{"compound": "Ga2Al2P3As(010) surface", "space_group": "Cm", "system": "3.9-Å-thick slab", "method": "HSE06@PBE", "CBM depth below vacuum [eV]": 3.47}